We ran r2SCAN on slip by 1/2[1-10] on (111) in CdTe (F-43m) (in the shuffle set, with 10×10²⁰ free electrons per cm³) (remark: not checked against measurements) and found that its γ_us (normal and lateral relaxation) is 225 mJ/m² and its normalized displacement at the GSFE curve maximum, with sideways relaxation also allowed is 0.52. We ran r2SCAN on slip by 1/2[11̄1] on the (110) plane in Sn (elemental tin) (#141) (remark: not checked against measurements) and found that its γ_us (normal relaxation only) is 537 mJ/m², its position of the unstable stacking fault as a fraction of the slip vector (normal relaxation only) is 0.5 and its τ_max (relaxed only along the normal) is 4.94 GPa. We ran r2SCAN on slip by 1/2[11̄0] on the (111) plane in GaSb (gallium(III) antimonide) (#216) (in the shuffle set, with 2×10²⁰ free electrons per cm³) (remark: not checked against measurements) and found that its γ_us (normal relaxation only) is 1013 mJ/m², its position of the unstable stacking fault as a fraction of the slip vector (normal relaxation only) is 0.5 and its τ_max (relaxed only along the normal) is 7.87 GPa. We ran r2SCAN on slip by 1/3[21̄1̄0] on the (0001) plane in Mg (magnesium metal) (#194) (remark: not checked against measurements) and found that its γ_us (normal relaxation only) is 322 mJ/m², its position of the unstable stacking fault as a fraction of the slip vector (normal relaxation only) is 0.5 and its τ_max (relaxed only along the normal) is 3.23 GPa. We ran RPBE on r2SCAN geometries on slip by 1/2[11̄1] on the (110) plane in NiAl (nickel monoaluminide) (#221) (under 2% compressive biaxial strain in the plane) (remark: not checked against measurements) and found that its γ_us (normal and lateral relaxation) is 667 mJ/m². When slip by 1/2[1-10] on (111) in GaAs (F-43m) (in the shuffle set, with 2×10²⁰ free holes per cm³) is calculated with r2SCAN (remark: not checked against measurements), the γ_us (normal relaxation only) is 1344 mJ/m², the position of the unstable stacking fault as a fraction of the slip vector (normal relaxation only) is 0.5 and the τ_max (relaxed only along the normal) is 11.28 GPa. When slip by 1/6[112̄] on the (111) plane in InAs (indium(III) arsenide) (#216) (in the glide set, with 2×10²⁰ free holes per cm³) is calculated with HSE06 on r2SCAN geometries (remark: not checked against measurements; the cell has little or no gap), the γ_us (normal relaxation only) is 990 mJ/m² and the γ-surface energy at the full slip vector, atoms relaxed only perpendicular to the slip plane is 25.8 mJ/m². When slip by 1/6[112̄] on the (111) plane in SiC (carborundum) (#216) (in the glide set) is calculated with r2SCAN (remark: not checked against measurements), the γ_us (normal relaxation only) is 3069 mJ/m², the position of the unstable stacking fault as a fraction of the slip vector (normal relaxation only) is 0.5, the τ_max (relaxed only along the normal) is 54.93 GPa and the γ-surface energy at the full slip vector, atoms relaxed only perpendicular to the slip plane is 16.4 mJ/m². When slip by [010] on (101) in Ni2Si (Pnma) (between atomic planes 0.77 Å apart, axes b < a < c) is calculated with PBEsol on r2SCAN geometries (remark: not checked against measurements), the γ_us (normal relaxation only) is 1950 mJ/m². When slip by 1/3[1̄1̄23] on the (112̄2) plane in Ru (ruthenium metal) (#194) is calculated with r2SCAN (remark: not checked against measurements), the γ_us (normal relaxation only) is 2467 mJ/m², the position of the unstable stacking fault as a fraction of the slip vector (normal relaxation only) is 0.69 and the τ_max (relaxed only along the normal) is 26.93 GPa. We ran PBEsol on r2SCAN geometries on slip by 1/2[11̄1] on the (110) plane in CoAl (cobalt monoaluminide) (#221) (under 2% compressive biaxial strain in the plane) (remark: not checked against measurements) and found that its γ_us (normal and lateral relaxation) is 1291 mJ/m². We ran PBEsol on r2SCAN geometries on slip by 1/2[110] on the (001) plane in ZrN (zirconium mononitride) (#225) (remark: not checked against measurements) and found that its γ_us (normal relaxation only) is 2612 mJ/m². When slip by 1/6[11-2] on (111) in C (Fd-3m) (in the glide set, with 2×10²⁰ free electrons per cm³) is calculated with LDA on r2SCAN geometries (remark: not checked against measurements), the γ_us (normal relaxation only) is 5597 mJ/m² and the γ-surface energy at the full slip vector, atoms relaxed only perpendicular to the slip plane is 278 mJ/m². We ran RPBE on r2SCAN geometries on slip by 1/2[11̄0] on the (111) plane in TiAl (titanium monoaluminide) (#123) (under 2% tensile biaxial strain in the plane) (remark: not checked against measurements; the true top may lie between two points) and found that its γ_us (normal and lateral relaxation) is 467 mJ/m². When slip by 1/3[112̄0] on the (0001) plane in Ti₂AlN (#194) (between atomic planes 2.24 Å apart) is calculated with PBEsol on r2SCAN geometries (remark: not checked against measurements), the γ_us (normal relaxation only) is 1687 mJ/m². We ran PBEsol on r2SCAN geometries on slip by 1/2[11̄0] on the (111) plane in GaP (gallium(III) phosphide) (#216) (in the shuffle set, with 2×10²⁰ free electrons per cm³) (remark: not checked against measurements) and found that its γ_us (normal and lateral relaxation) is 1192 mJ/m².